Computed values

Task: estimate the DFT-HSE06 result for LaY$_{3}$N$_{4}$ [P2/c].
Answer: calculated energy gap 1.09 eV

Task: estimate the DFT-r2SCAN result for bismuth oxysulfide (Bi$_{2}$O$_{2}$S) [P$\bar{3}$m1].
Answer: distance to the convex hull 40 meV/atom, E$_{coh}$ 3.64 eV atom⁻¹, density 8.66 g cm⁻³ and formation energy per atom including spin-orbit coupling -0.821 eV atom⁻¹